| Formula | Case | Method | Remark | qB(reacting O, TS) from Bader charge analysis [e] | qB(reacting Si, TS) from Bader charge analysis [e] | qB(reacting Mo, TS) from Bader charge analysis [e] | qB(reacting Cl, TS) from Bader charge analysis [e] |
|---|---|---|---|---|---|---|---|
| a-SiO2 (4.1 OH/nm²) | reaction O-[C5H13O2Si]* + MoCl5 → O-MoCl4* + [C5H13O2Si]Cl at a full inhibitor layer of trimethoxy(propyl)silane (bound by Si(nPr)(OMe)3 + H* → SiC5H13O2* + CH4O; 2.8 per nm²), less one molecule per cell,, 1.45 nm² periodic slab model | r2SCAN+rVV10 | one patch of a glass that a learned potential made; the slab has a lower form | -1.53 | 3.09 | 2.16 | -0.57 |